First-principles data

compound; case; theory; pre-kick Cl-Si surface-attachment bond length [Å]; Bader charge on the kicked Cl atom before the kick [e]
(2×1)-reconstructed silicon (100) surface with one chlorine atom bonded to each dimer atom; recoil ejection of Cl from the surface, kick 25° from the outward normal at a random open azimuth to the Cl atom, which has 1 Cl-Si bond to the surface and is outermost, 1.18 nm² cell at 0 K; DFT-r2SCAN; 2.06; -0.73